First-principles data

N(CH₃)₃/W(110) was studied in RPBE//rev-vdW-DF2 (remark: the same calculation in rev-vdW-DF2 missed its lab check), where its adsorption energy (negative if bound) equals -0.17 eV and its formation energy (against CH4(g), NH3(g) and H2(g)) equals 2.99 eV.

Within r2SCAN, an O atom (neighbours Ga at 1.88 Å (which has 4 O), Zn at 1.95 Å (3 O), Zn at 2.23 Å (4 O), In at 2.23 Å (6 O); 2.42 Å from the defect) at an O vacancy (charge +1; the missing O was bonded to 2 In and 2 Zn; nearest metals Zn at 1.8 Å, Zn at 1.9 Å, In at 2.2 Å, In at 2.6 Å and Ga at 3.3 Å) in amorphous phase of In-Ga-Zn-O with 2:1:2 cation stoichiometry (remark: a learned potential made the glass; it may ionize in a larger cell; this form is never the stable one in HSE06) is found to have a net s spin on the atom (in its PAW sphere) of 0.006 electrons and a net p spin on the atom (in its PAW sphere) of 0.040 electrons.

Within r²SCAN+rVV10, isolated Na atom on a suspended pristine 1T-HfS₂ monolayer (remark: this method missed its lab check) is found to have a binding energy (at its deepest site, against the free atom, positive if bound) of 2.40 eV and an energy relative to bulk Na (at its deepest site) of -1.27 eV.

Within r2SCAN, LiRuIn2 in Fm-3m (r2SCAN structure) is found to have a ballistic conductance per area (across the (001) plane) of 0.767 ×10¹⁵ S/m², a ballistic conductance per area (across the (110) plane) of 0.756 ×10¹⁵ S/m² and a ballistic conductance per area (across the (111) plane) of 0.744 ×10¹⁵ S/m².

Within PBEsol, anatase-phase TiO₂ in which silicon replaces 3 of the titanium atoms in 8 formula units (one quasi-random cell, stress-free, space group P2, the ideal anatase cell's axes a ≤ b, single domain at 0 K and fixed strain) (remark: the same calculation in r2SCAN+rVV10 missed its lab check) is found to have a lowest principal static permittivity of 21.0, a middle principal static permittivity of 24.5 and a highest principal static permittivity of 32.7.

Within B2GP-PLYP-D3(BJ)//ωB97X-D3(BJ), the reaction WF(OH)(g) → WF(g) + OH(g) (remark: not checked against measurements; a ground state's spin is unsure) is found to have a bond dissociation energy at 0 K of 5.59 eV.

loss of one H atom from adsorbed CH₃NH₂ to the surface, forming CH₂NH₂* and H*, on Si-terminated MoSi₂(112) in the tetragonal phase was studied in harmonic transition-state theory on r²SCAN+rVV10//rev-vdW-DF2 (remark: the same calculation in rev-vdW-DF2 missed its lab check on barriers; the barrier may be too low, as DFT didn't follow the whole path), where its log10 of the forward rate constant in s⁻¹ (200 °C) equals -5.3, its log10 of the forward rate constant in s⁻¹ (300 °C) equals -2.1, its log10 of the forward rate constant in s⁻¹ (400 °C) equals 0.2, its log10 of the backward rate constant in s⁻¹ (300 °C, per site at unit coverages) equals -1.9 and its log10 of the reaction probability per collision from the gas (300 °C) equals -7.1.

A Zn atom (bonded to 4 O; 3.61 Å from the defect) at interstitial H (charge -1; as H on metal; nearest metals Zn at 1.7 Å, Zn at 1.9 Å, Zn at 2.1 Å, Ga at 2.7 Å and Zn at 2.7 Å) in low-density a-InGaZnO₄ model with ρ = 5.53 g·cm⁻³ was studied in HSE06 on r²SCAN geometries (remark: such values missed their lab check; a learned potential made the glass; usually not the lowest form at this charge), where its quadrupole coupling C_Q of ⁶⁷Zn equals 30.8 MHz.

Within PBEsol + Boltzmann transport with electron-phonon scattering, B2 ScAl (remark: the same calculation in r2SCAN missed its lab check on Hall coefficients for a constant mean free path) is found to have an ordinary weak-field Hall coefficient at 295 K (negative if electron-like) of -0.448 ×10⁻¹⁰ m³/C and a phonon-limited Hall mobility at 295 K of 2.9 cm²/(V s).

gaseous InMe(NCO) (name: (isocyanato)(methyl)indium) was studied in ωB97X-D3(BJ), where its Hirshfeld charge on the In atom equals 0.53 e, its Hirshfeld charge on the methyl ligand equals -0.11 e, its Hirshfeld charge on the isocyanato ligand equals -0.42 e, its Hirshfeld spin population on the In atom equals 0.66, its Hirshfeld spin population on the methyl ligand equals 0.26 and its Hirshfeld spin population on the isocyanato ligand equals 0.09.

Within RPBE-D3(0) on r²SCAN+rVV10 geometries, one NH3 molecule on free-standing graphene with a six-atom hole (one ring) (remark: r2SCAN+rVV10 missed its lab check on the few such cases measured; the molecule can also react with the sheet) is found to have an adsorption energy (in its physisorption well, negative if bound) of -0.185 eV.

Within transition-state theory on optB88-vdW//r²SCAN+rVV10, the reaction O-H* + Hf(NMe2)4 → O-Hf(NMe2)3* + HNMe2 (Hf(NMe2)4 = tetrakis(dimethylamido)hafnium) at a full inhibitor layer of butylphosphonic acid (bound by BuPO3H2 + OH* → PC4H10O3* + H2O; 3.4 per nm²) on amorphous TiO2 with 4.1 OH per nm² (1.46 nm² cell, gas at 10 Pa) (remark: not checked against measurements; from a constrained structure, not a true saddle; one patch of a glass that a learned potential made; with estimated vibrations) is found to have a log10 of the rate constant of the reaction from the adsorbed state in s⁻¹ (250 °C) of -51.5.

Within rev-vdW-DF2, the reaction Ti(Cp)* → Ti(cyclo[CCHCHCHCH])* + H* on Si/Ti-terminated C54-TiSi2(131) (axes a < b < c) (remark: this method missed its lab check) is found to have an activation barrier from the adsorbed reactant of 0.92 eV.

the Σ3 (112)[1-10] symmetric tilt grain boundary in CsCl-type RuAl with interstitial B (one solute atom per 0.87 nm²) was studied in PBEsol (remark: not checked against measurements), where its segregation energy from an interstitial site in bulk RuAl (negative if bound) (most stable site) equals -1.36 eV.

Within transition-state theory on ωB97M-V//PBE0-D3(BJ) with Lindemann falloff, the gas-phase reaction Si(CH3)3(N(C(CH3)(NCH3))(CH3)) → CH3NC(CH3)NCH2 + SiH(CH3)3 (remark: this method missed its lab check on main-group rates) is found to have a log10 of the rate constant in s⁻¹ (300 °C, in 100 Pa of N2) of -15.2.

Within r2SCAN, the symmetrical tilt grain boundary (11-27)[1-100] in hcp ruthenium (remark: not checked against measurements) is found to have a work of separation of 4.55 J/m².